Computed values

Within r2SCAN, rhombohedral ordered MgSe0.25Te0.75(11-20) surface in R3m (4.5 Å thin film) is found to have a theoretical direct gap E_g,dir of 3.548 eV.

Within LDA, monoclinic In3P2As(010) surface in Cc (18.9 Å thin film) (remark: doubtful: it includes the strain energy of another functional's geometry) is found to have a surface energy σ of 0.71 J m⁻².

Within r2SCAN+rVV10, monoclinic ordered Hf0.5Zr3.5FeNiAs2 in Cm is found to have an electronic DOS in a window of about ±0.4 eV centered on the Fermi energy of 0.712 states/eV per atom and an excess enthalpy over a mechanical mixture of Pm Zr4FeNiAs2 and Pm Hf4FeNiAs2 of -3.562 meV atom⁻¹.

orthorhombic YAuSi(001) surface in Pnma (15.4 Å thin film) was studied in PBEsol, where its electronic DOS in a window of about ±0.2 eV centered on the Fermi energy equals 0.579 states/eV per atom.

orthorhombic TiNbMo14 in Cmmm was studied in PBEsol, where its electronic DOS in a window of about ±0.4 eV centered on the Fermi energy equals 0.564 states/eV per atom.

tetragonal V2MnRu3 in P4/mmm was studied in HSE06 (remark: not the ground state), where its electronic DOS in a window of about ±0.2 eV centered on the Fermi energy equals 0.302 states/eV per atom, its electron spin polarization in an energy window around E_F equals 68.08 % and its maximum local spin moment equals 4.238 μ_B.

A (100) thin film of Rb2NiSb2 (~7 Å thick, indexed on the ordered crystal's axes, outermost Sb replaced by Bi) was studied in LDA, where its electron affinity equals 2.48 eV.

Within HSE12, a (10-10) thin film of Zr2NiZn3 (around 9 Å in thickness, indices relative to the ordered structure's axes) (remark: doubtful) is found to have a work function of 3.56 eV.

Within BEEF-vdW, rhombohedral FeNiTi2O6 in R3 (remark: doubtful: the cell isn't fully relaxed) is found to have a cell volume per atom of 10.6 Å3/atom.

Within r2SCAN+D3(BJ), a sheet of ε-InSe in P-6m2 (1 layer) is found to have an average electron effective mass of 0.20 m₀.

Within r2SCAN+SOC, a neutral Ag-on-Au antisite (9-fold site) in Au8Ag3Ga2 in Cmmm (26-atom cell) is found to have an electronic DOS in a window of about ±0.4 eV centered on the Fermi energy of 0.288 states/eV per atom.

Within HSE06, Ti3In in Pm-3n is found to have an electronic DOS in a window of about ±0.4 eV centered on the Fermi energy of 0.990 states/eV per atom.

A neutral Y antisite on the Sc site in Y3Sc2Al3O12 garnet (supercell size: 80 atoms, reference: pure elements) was studied in r2SCAN, where its ΔE_f equals 0.66 eV.

A 2D slab of monoclinic Mg2VI6 in C2/m (1-layer slab) was studied in LDA, where its electron affinity equals 3.56 eV.

The (001) surface of Ag4Cu in Cmcm (4.0 Å film) was studied in PET-MAD-S 1.6 (machine-learned potential), where its surface energy σ equals 1.10 J m⁻².

tetragonal Ti2Rh3(001) surface in I4/mmm (7.5 Å thin film) was studied in rMS-RPBEl (remark: doubtful: it includes the strain energy of another functional's geometry), where its surface energy σ equals 1.72 J m⁻².